First-principles data

[transition-state theory on r2SCAN+rVV10] bare (110) face of tungsten, MoO2Cl2 adsorbed on a full inhibitor layer of trimethoxy(propyl)silane (bound by Si(nPr)(OMe)3 → SiC5H13O2* + CH2O* + ½ H2; 2.0 per nm²), surface cell area 1.48 nm², p = 10 Pa (remark: not checked against measurements; the adsorbed precursor is ionized, so this holds only at about one per cell; the reference layer relaxed to a lower form; with estimated vibrations): log10 of the equilibrium fractional coverage by the intact molecule, ignoring reactions (400 °C) = -4.1
[transition-state theory on ωB97M-V//r2SCAN+rVV10] amorphous Si3N4 with 4.3 NH2 and 4.3 NH per nm², reaction N-H* + HfI4 → N-HfI3* + HI, 1.16 nm² cell, gas at 10 Pa (remark: r2SCAN+rVV10 missed its lab check on sticking probabilities; its edge-sharing tetrahedra may be unusually reactive; one patch of a glass that a learned potential made; other bonds change too; the adsorbed by-product has given its proton to another atom; the slab has a lower form): log10 of the reverse rate constant in s⁻¹ (250 °C) = 4.6
[r2SCAN+rVV10] Ti-alloyed polar Pca2₁ Hf₀.₅Zr₀.₅O₂ with Ti on 6.25% of cation sites, (111) film, 0% biaxial strain, Hf₁₅Zr₁₅Ti₂O₆₄ SQS cell, single domain, axis 1 = long axis, axis 3 ∥ P (fluorite reference) (remark: not checked against measurements): piezoelectric constant e33 = -1.82 C/m², piezoelectric constant e31 = -2.44 C/m², piezoelectric constant e32 = -2.07 C/m², piezoelectric constant e15 = -0.43 C/m², piezoelectric constant e24 = 0.68 C/m²
[harmonic transition-state theory on optB88-vdW//rev-vdW-DF2] reaction chain-C6* → 2 CCC* on Al/Ir-terminated IrAl(110), chain-C6: a chain of bare carbon atoms (remark: the same calculation in rev-vdW-DF2 missed its lab check on barriers): log10 of the forward rate constant in s⁻¹ (200 °C) = -6.8, log10 of the forward rate constant in s⁻¹ (300 °C) = -3.5, log10 of the forward rate constant in s⁻¹ (400 °C) = -1.1, log10 of the backward rate constant in s⁻¹ (300 °C, per site at unit coverages) = 4.1
[RPBE//rev-vdW-DF2] CH₃C(CH₂)N(ads) → CH₃C(CH)N(ads) + H(ads) on Si-terminated Mo₃Si(110): activation barrier from the adsorbed reactant = 0.98 eV
[r2SCAN+rVV10] a-SiO₂ surface, OH coverage 4.1 nm⁻², reaction O-H* + (O)2GaMe* → (O)3Ga* + CH4 (later ligand exchange; following O-H* + GaMe3 → O-GaMe2* + CH4 and then O-H* + O-GaMe2* → (O)2GaMe* + CH4; the grafted Ga is bonded to two O of the surface), in-plane supercell area 1.45 nm² (remark: one patch of a glass that a learned potential made): H-C distance at the transition state (a bond that the reaction forms) = 1.37 Å, Ga-O distance at the transition state (a bond that the reaction forms) = 2.06 Å, O-H distance at the transition state (a bond that the reaction breaks) = 1.34 Å, Ga-C distance at the transition state (a bond that the reaction breaks) = 2.12 Å, lower bound on the transition state's imaginary frequency = 1311 cm-1
[optB88-vdW on rev-vdW-DF2 geometries] H-passivated Si(111) surface with one H per top-layer Si, ordered monolayer of the alkene C20H40 (Si-H* + R-CH=CH2 → Si-CH2CH2R*, R = octadecyl), areal density 5.21 nm⁻², 2-molecule supercell (remark: not checked against measurements): reaction energy per molecule (from the uncoated surface and the gas, negative if favourable) = -2.62 eV
[scalar-relativistic PBE0] zinc–krypton neutral-atom pair in isolation, lowest-lying state found, classical elastic scattering, repulsive part of the interaction, vs. relative kinetic energy (remark: not checked against measurements): momentum-transfer cross section (at 100 eV) = 3.97 Å², momentum-transfer cross section (at 300 eV) = 2.43 Å², momentum-transfer cross section (at 1000 eV) = 1.37 Å², momentum-transfer cross section (at 3000 eV) = 0.707 Å²
[RPBE on rescaled r2SCAN geometries] tetragonal tantalum phosphide [I4₁md], freestanding 0.5 nm (100) film, 3-layer slab: density of states at the Fermi level = 0.640 states/(eV atom)
[rev-vdW-DF2] Pd4 cluster adsorbed on monolayer WSe₂, unreacted with the surface (remark: the same calculation in r2SCAN+rVV10 missed its lab check): energy of the heaped or upright form less the flat-lying form = -0.24 eV
[r2SCAN+rVV10//rev-vdW-DF2] NH_ads + O_ads → OH_ads + N_ads on silicon-terminated IrSi(011) (indexed with b < a < c) (remark: the same calculation in rev-vdW-DF2 missed its lab check): activation barrier from the separately adsorbed reactants = 0.21 eV
[PBE0-D3(BJ)//ωB97X-D3(BJ)] gas-phase ligand exchange Pt(MeCp)(CH3)3 + SiH3N(CH3)2 → Pt(N(CH3)2)(MeCp)(CH3)2 + SiH3CH3 (remark: not checked against measurements): activation enthalpy at 298 K (from separated reactants, singlet path) = 166.3 kJ/mol
[optB88-vdW//rev-vdW-DF2] elementary step H₂O* + * → OH* + H* on Ir(211) (remark: not checked against measurements): reaction energy (each species adsorbed separately) = -0.72 eV
[DFT (r2SCAN)] cubic ruthenium aluminide [Pm3̄m], freestanding 1.05 nm (110) film, thickness: 5 atomic layers, top-side adsorbate: ordered N at 7.9 atoms/nm², temperature: 300 K, transport direction: [001] (remark: not checked against measurements; magnetic here, unlike the bulk, perhaps spuriously; functionals differ widely on its moments): ballistic conductance per width = 12.0 G₀/nm, ballistic conductance per cross-sectional area = 0.883 ×10¹⁵ S/m², ratio to the bulk's ballistic conductance per area = 0.697, ratio to the bulk's conductivity (at the same constant relaxation time) = 0.453, share of the ballistic conductance in the majority spin channel = 50 %, ratio to the clean film's ballistic conductance (along the same crystal direction) = 0.785
[hybrid DFT (HSE06)] N_O defect in melt-quenched amorphous InGaZnO₄ (quench rate: 3 K/ps), O site, originally CN = 3 with r(O–Ga) = 1.84, 1.86 Å and r(O–In) = 2.20 Å (remark: a learned potential made the glass; not checked against measurements, and a related check on crystals missed; one site in one model; includes a lasting rearrangement of the glass): transition level above valence band (+1/-1) = 1.48 eV
[r2SCAN on r2SCAN+rVV10 geometries] bare, unpassivated (100) TiN, surface N atom (bonded to 5 Ti, and to Hf of the adsorbate; 0.2 Å above the adsorbate-free surface's top heavy atom) beside intact adsorbed HfBr4, surface concentration Γ = 0.86 nm⁻²: Bader charge of N (ground state) = -1.87 e, Bader charge of N (with the core hole, counting its charge) = -1.55 e
[optB88-vdW//r2SCAN+rVV10] amorphous HfO2 with 6.7 OH per nm², reaction HexSH → C6H13S* + H* (by S-H scission; HexSH = hexanethiol), 1.19 nm² cell (remark: r2SCAN+rVV10 missed its lab check on barriers; one patch of a glass that a learned potential made; other bonds change too): activation barrier (from the adsorbed state) = 0.47 eV, transition-state energy (relative to the separated reactants) = -0.90 eV
[harmonic transition-state theory on RPBE//rev-vdW-DF2] the reaction N2H4* → NH2NH* + H* on Ru(0001) precovered with 2.5 acac per nm², 1.59 nm² cell, acac: acetylacetonate (remark: the barrier may be too high, as the path starts above the reactants' lowest state; any barrier to entering the layer is left out): log10 of the reaction probability per collision from the gas (300 °C, if the layer doesn't block it) = -3.5
[ωB97M-V//PBE0-D3(BJ)] gas-phase reaction IrCp(C2H4)2 + NH3 → Ir(NH2)(C2H4)2 + CpH (remark: not checked against measurements; the saddle lies below the separated products; the barrier from the reactants' complex may be much higher): activation enthalpy at 298 K (one step, from separated reactants) = 165.8 kJ/mol, Gibbs energy of activation at 298 K and 1 bar (one step, from separated reactants) = 216 kJ/mol, Gibbs energy of activation at 500 K and 1 bar (one step, from separated reactants) = 250 kJ/mol, Gibbs energy of activation at 700 K and 1 bar (one step, from separated reactants) = 284 kJ/mol
[PBEsol on HSE06 geometries] tetragonal rutile tin dioxide, substitutional N impurity at the O site, charge 0, spin 1/2, about C2v symmetry, nucleus: O with 3 Sn at 2.04 to 2.08 Å, 2.66 Å from the atom with the most spin: isotropic ¹⁷O hyperfine coupling a = 5.25 MHz, axial ¹⁷O hyperfine coupling b (A∥ = a + 2b) = -2.13 MHz, quadrupole coupling eQVzz/h of ¹⁷O = 5.99 MHz, net spin on the atom (in its Voronoi cell) = 0.007 electrons
[PBEsol on rescaled r2SCAN geometries] cubic copper [Fm3̄m], (111) cleavage through a layer of substitutional Ni on Cu sites, 4.52 Ni atoms/nm² (1 per 4 primitive surface cells), charge-neutral supercell, cleaved between atomic layers 2.06 Å apart (remark: not checked against measurements): change in the rigid work of separation per Ni atom (from the pure crystal's) = 0.27 eV, peak traction (in rigid separation, estimated at r2SCAN's peak opening) = 25.6 GPa, relative change in the peak traction (from the pure crystal's, estimated at r2SCAN's peak opening) = 8.1 %
[r2SCAN + SOC] YPd5Al2 [I4/mmm], r2SCAN structure: ballistic conductance per area (across the (001) plane) = 0.240 ×10¹⁵ S/m², ballistic conductance per area (across the (100) plane) = 0.375 ×10¹⁵ S/m², ballistic conductance per area (across the (110) plane) = 0.422 ×10¹⁵ S/m², ballistic conductance per area (across the (101) plane) = 0.375 ×10¹⁵ S/m², ballistic conductance per area (across the (111) plane) = 0.415 ×10¹⁵ S/m²
[LAK on r2SCAN geometries] amorphous mixed oxide of indium, gallium and zinc in the atomic proportions 2:2:1, Ga atom (bonded to 5 O; 2.91 Å from the defect) at interstitial H (charge -1; as a hydroxyl; nearest metals Ga at 2.4 Å, Zn at 2.6 Å, Zn at 2.6 Å, In at 2.8 Å and Ga at 2.9 Å) (remark: such values missed their lab check; a learned potential made the glass; it may ionize in a larger cell; metals trap two of the electrons, and in HSE06 such forms are almost never as stable as charge +1): quadrupole coupling C_Q of ⁷¹Ga = -10.0 MHz
[LAK ΔSCF on r2SCAN geometries] MIM structure with a monoclinic ZrO₂(010) dielectric, TiN(001) electrodes and 5.5 × 10¹⁴ cm⁻² of excess O, O atom (bonded to 1 Al at 2.00 Å and 5 Ti at 2.23 to 2.38 Å; bonded to the added Al; in the electrode's outer plane) at Al on N's site (2.0 Å into the monoclinic ZrO2(010) from the electrode's outer plane) in a stack (remark: atoms' shifts narrowly missed their lab check; one small model of the interface; includes a wider rearrangement of the stack; atoms move off their sites; the shift's zero is unsure by a few tenths of an eV): core-level O 1s binding-energy shift (relative to the mean line 3 to 5.5 Å from the metal in the monoclinic ZrO2(010) without the defect) = 0.43 eV
[HSE06 on r2SCAN geometries] amorphous In-Ga-Zn oxide (In:Ga:Zn = 4:1:1), In atom (bonded to 5 O; 3.65 Å from the defect) at interstitial H (charge -1; as a hydroxyl; nearest metals In at 2.4 Å, Zn at 2.5 Å, In at 2.5 Å, In at 2.8 Å and In at 2.9 Å) (remark: such values missed their lab check, which had only other elements; a learned potential made the glass; metals trap two of the electrons, and in HSE06 such forms are almost never as stable as charge +1; includes a lasting rearrangement of the glass): quadrupole coupling C_Q of ¹¹⁵In = 260 MHz
[PBEsol on rescaled r2SCAN geometries] cubic aluminum [Fm3̄m], freestanding 1.83 nm (110) film, 13-layer slab at 300 K, current in the [001] direction (remark: not checked against measurements): ballistic conductance per width = 30.3 G₀/nm, ballistic conductance per cross-sectional area = 1.27 ×10¹⁵ S/m², ratio to the bulk's ballistic conductance per area = 0.821, ratio to the bulk's conductivity (at the same constant relaxation time) = 0.750
[B2GP-PLYP-D3(BJ)//ωB97X-D3(BJ)] gas-phase DEA reaction NbO(NH₂)₃ + e⁻ → Nb(NH₂)₃ + O⁻ (remark: not checked against measurements; a structure keeps a stray imaginary mode): thermochemical threshold energy at 0 K = 6.76 eV
[r2SCAN+rVV10] AlMe3 adsorbed on fluorinated rutile TiO2(110), with 5.2 terminal F and 5.2 bridging F per nm², coverage 0.87 per nm², reacted: split into AlCH3 (on F and O) and C2H6 (unbound), 2 Al-C bonds opened and 1 C-C bond formed (remark: not checked against measurements; depends on the slab's thickness; counts from the monomer, though the vapour can be largely dimers; the surface is metastable, as it has a lower form; other products may be lower): reactive adsorption energy from the gas (negative if exothermic) = -4.66 eV
[DFT (r2SCAN)] cubic niobium [Im3̄m], under uniaxial tension along [110], all other stress components relaxed (remark: the structure may change to another form before the highest stress; past the first instability in r2SCAN): distance between the Nb-Nb neighbours that the load stretches most (at 45% tensile strain) = 3.713 Å
[harmonic transition-state theory on rev-vdW-DF2] dissociation of adsorbed Mo(NH₃)F₆ into adsorbed Mo(NH₂)F₆ and H on Mo/N-terminated β-Mo₂N(001) (remark: this method missed its lab check on barriers; the barrier may be too low, as DFT didn't follow the whole path): log10 of the forward rate constant in s⁻¹ (200 °C) = -6.3, log10 of the forward rate constant in s⁻¹ (300 °C) = -3.3, log10 of the forward rate constant in s⁻¹ (400 °C) = -1.2, log10 of the backward rate constant in s⁻¹ (300 °C, per site at unit coverages) = -2.4
[CCSD(T)//PBE0-D3(BJ)] gas-phase reaction SbI3 + NH3 → SbI2(NH2) + HI (remark: not checked against measurements): reaction enthalpy at 298 K = 87.6 kJ/mol
[HSE06 on r2SCAN+rVV10 geometries] AlN with 33.3% cation-site Gd doping in the layered-hexagonal (h-BN-type) phase, layers held planar, -1% biaxial strain relative to the wurtzite phase's (0001) plane, one Al₃₂Gd₁₆N₄₈ SQS cell (remark: not checked against measurements; 4f levels left out): highest filled level relative to the wurtzite film's (aligned at the anions) = 0.41 eV, lowest empty level relative to the wurtzite film's (aligned at the anions) = -0.42 eV